| formula | symmetry | method | result |
|---|---|---|---|
| YNiSi$_{3}$ | Cmmm | r2SCAN | nearest neighbours (Ni–Si) 2.26 Å; nearest neighbours (Y–Si) 2.97 Å |
| CsKNpCl₆ | #163 | r2SCAN+rVV10 | magnetisation 0.11 T |
| CsSnTaS$_{5}$ | P$\bar{1}$ | r2SCAN+rVV10 | field gradient Vzz (Cs) 5.27 ×10²¹ V/m²; field gradient's asymmetry (Cs) 0.40; quadrupole coupling size (Cs) 0.437 MHz; highest NQR line (Cs) 0.092 MHz; field gradient Vzz (Sn) 11.5 ×10²¹ V/m²; field gradient's asymmetry (Sn) 0.23 |
| Th$_{4}$PdPt$_{3}$ | Pmm2 | r2SCAN | states at the Fermi level 0.61 per eV per atom |
| PdIn8Sn2 | C2/m | r2SCAN | density 7.34 g/cm³ |
| RuRh7Pt4 | P-3m1 | r2SCAN | plasma frequency 7.05 eV; rms Fermi velocity 4.46 ×10⁵ m/s; resistivity times mean free path 4.84 ×10⁻¹⁶ Ω m²; lowest plasma frequency 5.21 eV; highest plasma frequency 7.81 eV; resistivity times mean free path along best axis 3.95 ×10⁻¹⁶ Ω m² |
| Li2CrCl4 | C2/c | r2SCAN+U shifted to the HSE06 gap | refractive index at 589 nm (nearly perpendicular to the ab plane) 1.69; refractive index at 589 nm (along b) 1.74; refractive index at 589 nm (at 8° from a) 1.74 |
| h-WO$_{3}$ | P6/mmm | r2SCAN | mean Bader charge (W) 3.24 e; mean Bader charge (O) -1.08 e |
| GdAg2Si2 | I4/mmm | r2SCAN | bulk modulus 104 GPa |
| La$_{8}$CoZn$_{2}$ | C2/m | r2SCAN | nearest neighbours (La–Co) 3.04 Å; nearest neighbours (La–Zn) 3.04 Å |
| TlTcBr6 | C2/m | HSE06 | calculated band gap 0.6 eV |
| Cs$_{2}$CuAuI$_{6}$ | I4/mmm | r2SCAN+SOC | valence spin splitting 0.00 meV; valence spin splitting coefficient α 0.00 eV Å; conduction spin splitting 0.00 meV; conduction spin splitting coefficient α 0.00 eV Å |
| Hf$_{2}$N$_{2}$Te | Immm | r2SCAN | r2SCAN gap without the coupling 1.11 eV |
| Li4Cu3CrO8 | R-3m | r2SCAN+U | formation energy -1.5 eV per atom |
| Ti4FeRu5 | P4/mmm | r2SCAN | largest spin moment within a sphere 3.43 μB |
| HfAs2 | I4/mcm | r2SCAN | quadrupole coupling size (As) 128 MHz; highest NQR line (As) 66.9 MHz |
| Zr₄AgN₂ | #63 | r2SCAN | absorption of a small sphere in water (400 to 700 nm) 17 μm²/μm³; absorption of a small sphere in water (700 to 1350 nm) 5.4 μm²/μm³ |
| Ba$_{3}$CaPt$_{8}$ | R3m | r2SCAN | interband ε2 (0.5 eV) 45; interband ε2 (0.75 eV) 22; interband ε2 (1 eV) 19; interband ε2 (1.25 eV) 19; interband ε2 (1.5 eV) 24; interband ε2 (2 eV) 29 |
| CuIn3As2Se2 | P-4m2 | r2SCAN+rVV10 | electrons per atom (filled shells, Cu 3d) 9.8; band centre from the Fermi level (filled shells, Cu 3d) -1.60 eV; electrons per atom (filled shells, In 5s) 1.0; band centre from the Fermi level (filled shells, In 5s) -6.38 eV; electrons per atom (filled shells, In 5p) 1.6; electrons per atom (filled shells, As 4s) 1.5 |
| Sr2Zn4In3Ga | P-4m2 | r2SCAN | mean Bader charge (Sr) 1.38 e; mean Bader charge (Zn) -0.32 e; mean Bader charge (In) -0.38 e; mean Bader charge (Ga) -0.35 e |
| NaLi3U2Se6 | C2/m | r2SCAN | mean Bader basin volume (Na) 9.2 Å³; mean Bader basin volume (Li) 4.2 Å³; mean Bader basin volume (U) 20.8 Å³; mean Bader basin volume (Se) 36.9 Å³ |
| CsAgMoBr$_{6}$ | C2 | r2SCAN+U+rVV10 | calculated band gap 0.5 eV |
| Ba$_{5}$Ge$_{2}$Br$_{2}$ | Cmce | r2SCAN+rVV10 | electron density of states mass 0.22 m_e; effective density of conduction states at 300 K 2.5e+18 per cm³; distance to the next conduction band 0.19 eV; hole mass 0.64 m_e; hole density of states mass 1.0 m_e; effective density of valence states at 300 K 2.7e+19 per cm³ |
| Nb$_{2}$Co$_{2}$Ir | P4/mbm | r2SCAN | field gradient Vzz (Nb) 1.90 ×10²¹ V/m²; field gradient's asymmetry (Nb) 0.91; quadrupole coupling size (Nb) 14.7 MHz; highest NQR line (Nb) 2.28 MHz; field gradient Vzz (Co) 3.19 ×10²¹ V/m²; field gradient's asymmetry (Co) 0.11 |